With PET-OMat-S (machine-learned potential), we obtain for LaNiZnAl in No. 160 (remark: without LO-TO splitting) a maximum zone-center phonon frequency (no LO-TO splitting) of 298 1/cm.